Task: estimate the r²SCAN result for tetragonal SiO2 (I41/amd).
Answer: energy per atom referenced to the P3221 structure 211.3 meV per atom

Q: What does LDA give for fluorite-type SnO2 (Fm-3m)?
A: The energy per atom referenced to the P3221 structure is -292.7 meV per atom.